Simulation summary

Within r²SCAN, Sr$_{2}$Ca (#139) is found to have a net magnetic moment of 0.18 μB/atom.
Mg$_{2}$PdF$_{8}$ (#12) was studied in HSE06, where its theoretical least direct gap equals 4.16 eV and its theoretical band gap with spin-orbit coupling equals 4.12 eV.
Na$_{4}$FeH$_{6}$ (#128) was studied in HSE06, where its theoretical band gap equals 3.33 eV.
Fe$_{3}$Ti(PO$_{4}$)$_{6}$ (#146) was studied in r2SCAN+U, where its electrons per atom (filled shells, Fe 3d) equals 5.6, its band centre from the Fermi level (filled shells, Fe 3d) equals -5.54 eV, its electrons per atom (filled shells, Ti 3d) equals 1.9, its band centre from the Fermi level (filled shells, Ti 3d) equals -4.00 eV, its electrons per atom (filled shells, P 3p) equals 1.0 and its band centre from the Fermi level (filled shells, P 3p) equals -4.94 eV.